Calculated properties

With r2SCAN on HSE06 geometries, we obtain for Mo incorporated on the In sublattice neighboring an In-site vacancy (Mo_In–V_In) in cubic indium(III) oxide (charge +1, spin 1/2, on the In site with 6 O at a mean 2.18 Å and the In site with 6 O at a mean 2.19 Å, about C1 symmetry, nucleus: O with 4 In at 2.16 to 2.22 Å, 2.66 Å from the atom with the most spin) (remark: this charge is never the stable one; in a test radical the isotropic part was over 25% off the all-electron value) a ¹⁷O hyperfine coupling (A_xx + A_yy + A_zz)/3 of -8.91 MHz and a ¹⁷O anisotropic hfi parameter (A∥ − a)/2 of -13.2 MHz.